Calculated properties

Q: What does r²SCAN, from the Fermi surface give for LiCu2Si (Fm-3m, No. 225)?
A: The mean plasma frequency is 7.78 eV.

Task: estimate the r²SCAN+rVV10 result for wurtzite-stannite Cu2ZnGeS4 (Pmn2_1, No. 31).
Answer: density 4.46 g/cm³, energy above competing phases 6 meV/atom and cohesive energy 3.84 eV/atom
When it is measured, the density is 4.35 g/cm³ (orthorhombic wurtz-stannite, calculated from X-ray cell).

Task: estimate the r2SCAN result for TaNb2C3 (C2/m, No. 12).
Answer: net moment 0.00 μB per atom

Task: estimate the r2SCAN result for FeAlSi (Cmce).
Answer: volume 13.8 Å³ per atom